Ti3W2MoB4 (Amm2) by r²SCAN => ρ 9.56 g/cc, E_hull (compound itself excluded from the hull) 41 meV per atom, cohesive energy 6.72 eV atom⁻¹, total DOS at the Fermi energy 0.32 per eV per atom
BaHo2FeS5 (I4/mcm), (102) surface by r²SCAN => surface energy per unit area 0.58 J/m2
Ca5Al2Bi6 (Pbam) by r2SCAN+rVV10 => minimum anti-site pair energy 1.59 eV
Sc5S6 (C2/m) by r2SCAN+rVV10 => atomic volume 18.8 Å3/atom
CaCuP (P6_3/mmc) by r2SCAN+rVV10 => bulk elastic modulus 83 GPa
V6CrSi (Pm-3) by r²SCAN => formation enthalpy -0.24 eV atom⁻¹
LuYO3 (P3m1) by r²SCAN => total magnetic moment per atom 0.00 μ_B/atom
In17Al18BiP36 (Pm) by r2SCANh => atomic volume 23.0 Å3/atom
La5Cu6 (Cmmm) by r²SCAN => atomic volume 23.9 Å3/atom
BiMnO3 (C2/c) by r2SCAN+rVV10 => atomic volume 12.0 Å3/atom
KPt4Si4 (I422) by r²SCAN => total magnetic moment per atom 0.00 μ_B/atom
Fe2Zn5 (P4/mbm) by revTPSS => formation enthalpy 0.01 eV atom⁻¹
In2MoO6 (P42/mnm) by r2SCANh => total magnetic moment per atom 0.00 μ_B/atom
Ag2HgSiSeS3 (Cm), Sn substituting for Se by the study of a defect (r2SCAN, against HSE06's band edges) => mid-gap defect formation energy in the most favourable chemical-potential limit 1.74 eV, defect formation energy at mid-gap on the lowest-energy site under the most favorable growth conditions 1.74 eV
MgCd4Te5 (I-4), (210) surface by r2SCAN+rVV10 => surface energy per unit area 0.39 J/m2
RhZn16Sn15As24N8 (P1) by r²SCAN => bulk elastic modulus 76 GPa
Gd2Hf2O7 (Fd-3m) by HSE06 => calculated E_g (direct) 5.05 eV, ρ 8.89 g/cc, E_hull (compound itself excluded from the hull) 1 meV per atom
Mn2AgZn9 (P4/mmm), (111) surface by r²SCAN => work function Φ 4.23 eV
MnRhBi2Sb (Cmmm) by r2SCAN+rVV10 => formation enthalpy -0.19 eV atom⁻¹
RaMn2P2 (I4/mmm), H interstitial defect by r²SCAN => effective volume of one added hydrogen atom 0.1 Å³, Δμ_tot of the cell upon incorporation of a single H atom 0.00 μB
Bi3O2S3 (I4/mmm), neutral vacant S site by r2SCAN+D4 => total magnetic moment change ΔM upon vacancy formation 0.00 μB
ilmenite-type CuVO3 (R-3), Sc substituting for vanadium by the study of a defect (r2SCAN, against HSE06's band edges) => mid-gap defect formation energy in the most favourable chemical-potential limit 1.65 eV
Tl3Cu3Ta2S8 (C2) by r²SCAN => ion-clamped dielectric constant (r²SCAN) 5.97
Mn4Ni8Ga3Ge (R-3m) by r²SCAN => total magnetic moment per atom 1.16 μ_B/atom
ScHfRu2 (Fm-3m) by r2SCAN+rVV10 => total magnetic moment per atom 0.00 μ_B/atom
GaZr4N3 (P6_3/mmc) by r²SCAN => formation enthalpy -1.62 eV atom⁻¹
CsCl-type YCu, (221) surface by r²SCAN => work function Φ 2.99 eV
SrCu2O2 (I4_1/amd) by PBEsol => bulk elastic modulus 84 GPa
Ra2Ge (Fm-3m) by HSE06 => calculated bandgap 0.00 eV
Sr2CuO2Br (R-3m), (10-14) surface by r2SCAN+rVV10 => valence band maximum below the vacuum level 3.85 eV
Ca3Sn2O7 (Cmc21), (110) surface by r²SCAN => surface energy per unit area 1.27 J/m2
CoCd15Sn16As24P8 (P1) by r2SCAN+rVV10 => bulk elastic modulus 61 GPa